Simulation summary

When Pt2CoAl4 (P4/mmm, no. 123) is calculated with LDA, the theoretical band gap is 0.00 eV.
We ran HSE06 on MgCd5Te6 (C222) and found that its theoretical band gap is 1.78 eV.
We ran PBEsol+DMFT on TiNbSi2As2 (P4mm) and found that its theoretical band gap is 0.00 eV.
When C6H8N2S2 (P21/c, no. 14) (pressurized to 4.5 GPa) is calculated with rVV10, the theoretical band gap is 1.20 eV.
When CoTeI (P21/m) is calculated with r²SCAN+rVV10, the theoretical band gap is 0.54 eV.
When CH5NSe2 (Pc, no. 7) (pressurized to 4 GPa) is calculated with HSE06+D3, the theoretical band gap is 1.49 eV.
We ran HISS on C6FI2N3O6 (C2) (at 2 GPa) and found that its theoretical band gap is 3.04 eV.
We ran vdW-DF2 on ZrPd3Ge4 (Pm, no. 6) and found that its theoretical band gap is 0.00 eV.
We ran HSE06 on Al2B4As3PSb2 (Cm, no. 8) (uniaxial [010] strain of +3%, laterally clamped) and found that its theoretical band gap is 0.99 eV.
When Ga2B6N5P3 (P3m1, no. 156) (keeping the Al2B6N5P3 lattice) is calculated with HSE06, the theoretical band gap is 1.22 eV.
We ran HSE06 on Pb3Ge2Sn (I-4m2, no. 119) (-0.75% (001) biaxial strain) and found that its theoretical band gap is 0.00 eV.
When ZrVNi2Si4 (P4mm, no. 99) is calculated with HSE06, the theoretical band gap is 0.00 eV.
We ran r2SCAN on CuAgAl2Te4 (Ama2, no. 40) and found that its theoretical band gap is 0.00 eV.
We ran HISS on FePd8Cu2 (C2/m) (+2% biaxial strain in the (001) plane) and found that its theoretical band gap is 0.00 eV.
We ran HSE06+D3(BJ) on Al2B4N3As3 (Amm2, no. 38) (keeping the Ga2B4N3As3 lattice) and found that its theoretical band gap is 0.92 eV.
When Ba2ZrGeO6 (P4/mmm) (P4/mmm order with 67% unlike pairs) is calculated with HSE06, the theoretical band gap is 4.51 eV.